First-principles data

| formula | case | theory | remark | result |
|---|---|---|---|---|
| gas-phase dissociative electron attachment e⁻ + RuH(hfac)(CO)2 → RuH(CO)2⁻ + hfac | hfac: hexafluoroacetylacetonato | PBE0-D3(BJ)//ωB97X-D3(BJ) | not checked against measurements | 0 K thermochemical limit for the reaction 3.05 eV |
| hydroxyl-covered m-HfO₂(1̄11) with terminal OH at 2.3/nm², bridging OH at 2.3/nm² and H₂O at 2.3/nm² | surface Hf atom (bonded to 6 O, and to 2 F of the adsorbate; 1.6 Å below the adsorbate-free surface's top heavy atom) beside reacted F2 (split into 2 × F (on Hf)), coverage 0.76 per nm² | r2SCAN+rVV10 | other products may be lower | Hf-O bond length (min) 2.02 Å; longest Hf–O bond length 2.35 Å; min. Hf-F bond length (F in adsorbate) 1.93 Å; Hf-F bond length to adsorbate (max) 2.33 Å |
| a free-standing (100) film of 3 cation layers cut from polar orthorhombic (Pca21) Hf0.5Zr0.5O2 | polar axis c, Hf and Zr in alternate planes, bare | r2SCAN+rVV10 | not checked against measurements; it may have no barrier to the lower form; only metastable | interlayer separation Δz between cation planes 1 and 2 (plane 1 at the positive polar surface) 2.676 Å; interlayer separation Δz between cation planes 2 and 3 (plane 1 at the positive polar surface) 2.606 Å |
| amorphous In-Zn oxide (In:Zn = 2:1) | In atom (bonded to 6 O; to 5 O without the defect; 3.44 Å from the defect) at an O vacancy holding two H (charge 0; as two H on metals; the missing O was bonded to 1 In and 2 Zn; nearest metals Zn at 2.0 Å, In at 2.1 Å, Zn at 2.3 Å, In at 3.4 Å and In at 3.4 Å) | DFT (r2SCAN) | not checked against measurements; a learned potential made the glass; with the core hole its sign may differ | initial-state indium 1s core-electron binding energy minus its mean value in the film without defects 0.36 eV; ΔEB(In 1s, initial state) with respect to the same site in the defect-free cell -0.06 eV |
| Ru(dmbd)(CO)3 adsorbed on Ru(10-15) precovered with 1.2 dmbd per nm² | 1.69 nm² cell, dmbd: 2,3-dimethylbutadiene | RPBE//rev-vdW-DF2 | the same calculation in rev-vdW-DF2 missed its lab check on clean surfaces; an adsorbed state may be short-lived | energy of adsorption (negative = exothermic) -0.90 eV |
| corundum (Al₂O₃) | Nᵢ, net spin 1 μB at charge +2 and 2 μB at charge +1 | HISS | the same atoms are lower as another defect; this method missed its lab check | ε(+/2+) − Ev 2.74 eV; Ec − ε(+/2+) 6.71 eV |
| zinc-blende ZnS | Ta_{Zn} | DD-RSH-CAM | - | luminescence band width at room temperature for capture of an electron by the defect with charge +2 0.35 eV |
| interstitial C at the coincidence interface of Si-terminated CoSi2(111) with N-terminated wurtzite AlN(000-1) | one solute atom per 1.10 nm², matched at 9:13 surface cells, rotated by 13.9°, AlN strained by 0.7% and 0.7% | DFT (r2SCAN) | this method missed its lab check; an idealized interface, with no sites tried inside the AlN; it's nearly two separate defects in one place; on the faces it's nearly two separate defects; the conductor would break within itself first; includes a transfer of charge that parted faces wouldn't have | Rice-Wang change in work of separation per solute atom, solute on the AlN fracture surface (negative if embrittling) -1.63 eV; change in Griffith work of interfacial separation due to the solute, per unit area, solute on the AlN free surface after cleavage -0.24 J/m² |
| amorphous indium gallium zinc oxide with an atomic ratio of In:Ga:Zn = 5:1:3 | In atom (bonded to 5 O; 3.96 Å from the defect) at interstitial H (charge -1; as H on metal; nearest metals In at 1.8 Å, In at 1.9 Å, Zn at 2.7 Å, Zn at 3.4 Å and In at 3.4 Å) | HSE06 on r2SCAN geometries | such values missed their lab check, which had only other elements; a learned potential made the glass; usually not the lowest form at this charge; includes a lasting rearrangement of the glass | ¹¹⁵In quadrupole coupling C_Q (eQV_zz/h) 306 MHz |
| monolayer WSe2 | etch step Cl2(g) → Cl (held as an anion, near the surface but with no covalent bond to it) + Cl (on 1 Se) (Cl2 breaking its Cl-Cl bond), 1.51 nm² cell | transition-state theory on r2SCAN+rVV10 | not checked against measurements | log10 of the forward rate per vacant site (s⁻¹) from the gas at a reactant partial pressure of 1 Torr and 25 °C -13.0; log10 of the forward rate per vacant site (s⁻¹) from the gas at a reactant partial pressure of 1 Torr and 250 °C -6.2; log10 of the forward rate per vacant site (s⁻¹) from the gas at a reactant partial pressure of 1 Torr and 600 °C -2.5; log10 of the rate constant in s⁻¹ for reaction from the adsorbed state at 25 °C -7.5; log10 of the rate constant in s⁻¹ for reaction from the adsorbed state at 250 °C 1.0; log10 of the rate constant in s⁻¹ for reaction from the adsorbed state at 600 °C 5.5 |
| perovskite-type BaZrO₃ co-doped on the Zr sublattice with 1 Sc and 1 Ta per 8 formula units | lowest arrangement found, stress-free, space group P4/mmm, pseudocubic axes a ≤ b ≤ c, single domain at 0 K and fixed strain | r2SCAN+rVV10 with PBEsol's Born charges and ε∞ | this method missed its lab check; its symmetry isn't settled | ⟨εs⟩ 51.6; static k-value in the a direction 54.0; b-axis static dielectric constant 54.0; static relative permittivity along the c axis 46.7 |
| zinc-blende InP | Tc_{In}, in its lowest form at each charge | hybrid DFT (HSE06) | - | ε(0/+) − Ev 0.39 eV; pressure coefficient of ε(+1/0) − EV -19 meV/GPa; pressure coefficient of EC − ε(+1/0) 108 meV/GPa |
| adsorbate-free Si(100) with buckled Si-Si dimers in a p(2×2) arrangement | Mo atom (in Cl3Mo; bonded to 3 Cl, and to 3 Si of the surface) of reacted MoCl5 (split into Cl3Mo (on Si) and 2 × Cl (on Si)), coverage 0.85 per nm² | HSE06 ΔSCF on r2SCAN+rVV10 geometries | its lab check passed, but had no case like this; its calibration, in a metal, may not carry over; other products may be lower; about the mean of a spin-split line; less sure for a transition metal in a compound | Mo 3d5/2 core-level binding energy (CLBE, from the surface's pre-adsorption vacuum level, aligned to one measured peak) 233.57 eV |
| AlH3(N(CH3)3) adsorbed on Al-terminated θ-CuAl2(001) precovered with 1.1 iPr-amd per nm² | 1.83 nm² cell, iPr-amd: N,N'-diisopropylacetamidinate | RPBE//rev-vdW-DF2 | the same calculation in rev-vdW-DF2 missed its lab check on clean surfaces; the clean surface's cell may differ in width | ΔE_ads relative to the clean surface (positive = weaker adsorption) 0.62 eV |
| pre-reaction complex of the gas-phase ligand exchange YCl₃ + AlH(CH₃)₂ → YHCl₂ + Al(CH₃)₂Cl | singlet | PBE0-D3(BJ)//ωB97X-D3(BJ) | not checked against measurements | H_rel (298 K, separated reactants as zero) -139.8 kJ/mol |
| second intermediate of the Si(NH₂)₂(OH)–NHSiH₃ cluster (modelling silicon nitride) during hydrolytic cleavage of its Si–N bond in water | 2 further explicit waters, in pure water, associative path; at this point: adduct | B3LYP-D4/C-PCM | - | Si(central)–N(leaving) bond length 2.027 Å |